Simulation summary

Task: estimate the r2SCAN+rVV10 + harmonic transition-state theory on rescaled r2SCAN geometries and vibrations result for Br migration by the interstitial mechanism in TaN in P-6m2 (at rest Br takes a site of N and pushes that atom out, in the fastest direction, along [001]) (remark: not checked against measurements; the small cell strains the interstitial, raising its energy; the small cell strains the saddle, raising its energy; a lower path may have been missed; most of the impurity would be trapped at vacancies, so a measured diffusivity would be lower; reaching this path from the most stable site may cost more).
Answer: log₁₀ D (D in m²/s) at 100 °C -79.9, log₁₀ D (D in m²/s) at 400 °C -47.3, log₁₀ D (D in m²/s) at 800 °C -32.4, activation energy for diffusion from the Arrhenius slope at 400 °C 5.38 eV and log₁₀[D₀/(m² s⁻¹)] at 400 °C -7.1

Q: What does r2SCAN + harmonic transition-state theory give for interstitial C (C<sub>i</sub>) diffusion in NTi in Fm-3m (resting state: C_N + kicked-out N) (remark: not checked against measurements; a lower path may have been missed; most of the impurity would be trapped at vacancies, so a measured diffusivity would be lower)?
A: The log₁₀ D (D in m²/s) at 100 °C is -33.2, the log₁₀ D (D in m²/s) at 400 °C is -21.5, the log₁₀ D (D in m²/s) at 800 °C is -16.1, the activation energy for diffusion from the Arrhenius slope at 400 °C is 1.94 eV and the log₁₀[D₀/(m² s⁻¹)] at 400 °C is -7.0.

Task: estimate the PBEsol + harmonic transition-state theory on rescaled r2SCAN geometries and vibrations result for interstitial Ar (Ar<sub>i</sub>) diffusion in HfN in Fm-3m (resting state: Ar_N + kicked-out N) (remark: not checked against measurements; the small cell strains the interstitial, raising its energy; the small cell strains the saddle, raising its energy; one saddle of the network is mostly a move of host atoms, with an assumed prefactor; most of the impurity would be trapped at vacancies, so a measured diffusivity would be lower).
Answer: log₁₀ D (D in m²/s) at 100 °C -30.6, log₁₀ D (D in m²/s) at 400 °C -20.1, log₁₀ D (D in m²/s) at 800 °C -15.2, activation energy for diffusion from the Arrhenius slope at 400 °C 1.74 eV and log₁₀[D₀/(m² s⁻¹)] at 400 °C -7.1

Task: estimate the RPBE + harmonic transition-state theory on rescaled r2SCAN geometries and vibrations result for interstitial S (S<sub>i</sub>) diffusion in O<sub>2</sub>Ru in P4<sub>2</sub>/mnm (along the axis of easiest diffusion, little anisotropy) (remark: not checked against measurements; run without spin, though r2SCAN would give the crystal moments; a lower path may have been missed; most of the impurity would be trapped at vacancies, so a measured diffusivity would be lower).
Answer: log₁₀ D (D in m²/s) at 100 °C -23.5, log₁₀ D (D in m²/s) at 400 °C -15.9, log₁₀ D (D in m²/s) at 800 °C -12.3, activation energy for diffusion from the Arrhenius slope at 400 °C 1.28 eV and log₁₀[D₀/(m² s⁻¹)] at 400 °C -6.3

Task: estimate the r2SCAN+rVV10 + harmonic transition-state theory on rescaled r2SCAN geometries and vibrations result for B migration by the interstitial mechanism in Ta2N in P-31m (at rest B takes a site of N and pushes that atom out, in the fastest direction, within the (001) plane) (remark: not checked against measurements; the lowest interstitial has a host atom off its site, which may take a high barrier to reach; in the undisturbed crystal it would dissolve less, bind to vacancies more strongly and perhaps move faster; reaching this path from the most stable site may cost more).
Answer: log₁₀ D (D in m²/s) at 100 °C -47.2, log₁₀ D (D in m²/s) at 400 °C -29.2, log₁₀ D (D in m²/s) at 800 °C -20.8, activation energy for diffusion from the Arrhenius slope at 400 °C 2.99 eV and log₁₀[D₀/(m² s⁻¹)] at 400 °C -6.8

Task: estimate the r2SCAN+rVV10 + harmonic transition-state theory on rescaled r2SCAN geometries and vibrations result for interstitial Br (Br<sub>i</sub>) diffusion in CW in P-6m2 (Br sitting on an C site, C displaced, lowest-diffusivity direction, parallel to [001]) (remark: not checked against measurements; the small cell strains the interstitial, raising its energy; the small cell strains the saddle, raising its energy; one saddle of the network is mostly a move of host atoms, with an assumed prefactor; a lower path may have been missed; most of the impurity would be trapped at vacancies, so a measured diffusivity would be lower).
Answer: log₁₀ D (D in m²/s) at 100 °C -95.0, log₁₀ D (D in m²/s) at 400 °C -55.9, log₁₀ D (D in m²/s) at 800 °C -37.8, activation energy for diffusion from the Arrhenius slope at 400 °C 6.50 eV and log₁₀[D₀/(m² s⁻¹)] at 400 °C -7.2

Task: estimate the PBEsol + harmonic transition-state theory on rescaled r2SCAN geometries and vibrations result for a single O atom inserted into amorphous W<sub>64</sub>B<sub>20</sub>N<sub>16</sub> (ensemble average over cells, tunneling effects ignored) (remark: not checked against measurements; a most stable site has a host atom moved to another place, and a lower one may have been missed; an unconverged hop may be higher; for H in metallic glasses such barriers are mostly above the measured ones; a learned potential made the glass; may be off by several orders of magnitude).
Answer: log10 diffusivity (m²/s, 25 °C) -45.7, log10 diffusivity (m²/s, 100 °C) -37.9 and log10 diffusivity (m²/s, 400 °C) -24.0

Q: What does RPBE + harmonic transition-state theory on rescaled r2SCAN geometries and vibrations give for a single C atom inserted into amorphous Ta<sub>2</sub>N (ensemble average over cells, tunneling effects ignored) (remark: not checked against measurements; a most stable site has a host atom moved to another place, and a lower one may have been missed; an unconverged hop may be higher; for H in metallic glasses such barriers are mostly above the measured ones; a learned potential made the glass; may be off by several orders of magnitude)?
A: The log10 diffusivity (m²/s, 25 °C) is -49.0, the log10 diffusivity (m²/s, 100 °C) is -40.5 and the log10 diffusivity (m²/s, 400 °C) is -25.3.

Q: What does PBEsol + harmonic transition-state theory on rescaled r2SCAN geometries and vibrations give for Br migration by the interstitial mechanism in IrSi in Pnma (at rest Br takes a site of Si and pushes that atom out, in the slowest direction, along [001]) (remark: not checked against measurements; the lowest interstitial has a host atom off its site, which may take a high barrier to reach; the small cell strains the interstitial, raising its energy; the small cell strains the saddle, raising its energy; most of the impurity would be trapped at vacancies, so a measured diffusivity would be lower)?
A: The log₁₀ D (D in m²/s) at 100 °C is -29.8, the log₁₀ D (D in m²/s) at 400 °C is -19.7, the log₁₀ D (D in m²/s) at 800 °C is -15.1, the activation energy for diffusion from the Arrhenius slope at 400 °C is 1.66 eV and the log₁₀[D₀/(m² s⁻¹)] at 400 °C is -7.3.